stannite Cu2CdGeSe4 (space group I-42m), Ga substituting for Ge, 1 in 4
functional: HSE
remark: doubtful
calculated width of the largest electronic gap close to EF: 0.897 eV
lab value: undoped Cu2CdGeSe4 (stannite, I-42m): band gap = 1.29 eV (300 K, indirect)

(101) BiAu3Mg2 surface (space group P4/mmm), 6.3 Å thick film
functional: HSE
work function: 3.71 eV

Zr4SnS8 (space group R-3m), Ta substituting for Zr (site 1 of 2), 1 in 8
functional: r²SCAN
cell parameter a: 7.215 Å
lattice constant c: 20.51 Å
average distance from the impurity site to the 6 nearest atoms: 2.517 Å
per-atom volume change ΔV/V0: -2.000 %

(010) ordered In0.8Ga0.2As0.6Sb0.4 surface (space group Cm), 6.6 Å thick film
functional: PBEsol+D3(BJ)
ionization potential: 4.75 eV